We ran mBJ on CuAgGa2S2Se2 (P1) and found that its effective mass of electrons is 0.20 mₑ.
We ran r2SCAN on Cd3SSeTe (Imm2) and found that its effective mass of electrons is 0.10 mₑ.
When HgZn7S6Te2 (P3m1) is calculated with WC (remark: doubtful: the gap is so narrow that the bands may be inverted), the effective mass of electrons is 0.11 mₑ.
When Cu2InScSe3S (P1) is calculated with r2SCAN, the effective mass of electrons is 0.31 mₑ.
We ran PBEsol on Ga2S2Te (Cc) and found that its effective mass of electrons is 0.25 mₑ.
We ran HSE06 on K3AgBr3I (Cm) and found that its effective mass of electrons is 0.38 mₑ.
We ran r²SCAN+D3(BJ)-ATM on Ca6GeO8 (Fm-3m) and found that its effective mass of electrons is 0.42 mₑ.
When Ti2SnGeO8 (Cmmm) is calculated with PBEsol, the effective mass of electrons is 0.59 mₑ.